Formula	Space group	System	Method	Remark	Result
delafossite AgScO2	-	-	r2SCAN	without LO-TO splitting	highest optical phonon frequency at Γ 640 cm-1
La2ZnS4	Pnma, no. 62	for T = 600 K	r2SCAN+rVV10	-	frequency at 50% cumulative lattice thermal conductivity 31 cm-1; frequency at 90% cumulative lattice thermal conductivity 102 cm-1
CuHg2AlSe4	I-4, no. 82	-	r2SCAN+rVV10	may be too low, without LO-TO splitting	maximum phonon wavenumber 367 cm-1
double perovskite Ca2InNbO6	-	-	r2SCAN	-	root mean square displacement (RMSD) of Nb along the crystallographic a axis at 298 K 0.059 Å; u_rms(Nb) along b at 298 K 0.057 Å; root-mean-square displacement of niobium along the c axis at 298 K 0.058 Å; root mean square displacement (RMSD) of O along the crystallographic a axis at 298 K 0.083 Å; u_rms(O) along b at 298 K 0.083 Å; root-mean-square displacement of oxygen along the c axis at 298 K 0.086 Å
cubic dicalcium silicide	-	for T = 600 K	r2SCAN	-	lattice thermal conductivity 4.3 W/(m·K); κ_lat without phonon-isotope scattering 4.4 W/(m·K); κ_lat (grain size 100 nm) 3.4 W/(m·K); lattice thermal diffusivity αL 3.3 mm²/s; CV 1.33 MJ/(m³ K); heat-capacity-weighted relative anharmonic linewidth (% of phonon frequency) 4.6
Rb2S2O3·H2O	C2/m, no. 12	-	r2SCAN	has imaginary modes	minimum phonon frequency (negative if imaginary) -148 cm-1; maximum phonon wavenumber 3780 cm-1; highest zone-centre LO frequency 3780 cm-1
Sr4RhO6	R-3c, no. 167	-	r2SCAN	-	phonon contribution to the Helmholtz free energy (T = 50 K) 50 meV/atom; phonon contribution to the Helmholtz free energy (T = 100 K) 48 meV/atom; phonon contribution to the Helmholtz free energy (T = 200 K) 37 meV/atom; phonon contribution to the Helmholtz free energy (T = 298 K) 16 meV/atom; phonon contribution to the Helmholtz free energy (T = 600 K) -87 meV/atom; phonon contribution to the Helmholtz free energy (T = 1000 K) -280 meV/atom
melilite-type Eu2MgSi2O7	-	for T = 600 K	r2SCAN	-	lattice thermal conductivity 1.4 W/(m·K); κ_lat without phonon-isotope scattering 1.4 W/(m·K); κ_lat (grain size 100 nm) 1.2 W/(m·K); lattice thermal diffusivity αL 0.50 mm²/s; CV 2.69 MJ/(m³ K); heat-capacity-weighted relative anharmonic linewidth (% of phonon frequency) 7.1